Crystal & System & Method & Remark & Interatomic potential energy U(r) at r = 1.1 Å [eV] & Interatomic potential energy U(r) at r = 1.2 Å [eV] & Interatomic potential energy U(r) at r = 1.3 Å [eV] & Interatomic potential energy U(r) at r = 1.4 Å [eV] & Interatomic potential energy U(r) at r = 1.5 Å [eV] & Interatomic potential energy U(r) at r = 1.6 Å [eV] \\
\hline
pair of neutral Kr and W atoms in vacuum & lowest potential curve found, separated-atom asymptote set to zero & scalar-relativistic ωB97M-V & not checked against measurements; lacks spin-orbit coupling, which matters here & 144.7 & 95.29 & 63.94 & 42.98 & 28.80 & 19.30 \\